Within PBEsol, cubic TiGe (F-43m) (remark: without LO-TO splitting) is found to have a highest optical phonon frequency at Γ of 248 cm-1.
cubic Li3Bi (Fm-3m) (under uniaxial strain of -1.5% in the [111] direction) was studied in r2SCAN (remark: without LO-TO splitting), where its highest optical phonon frequency at Γ equals 332 cm-1.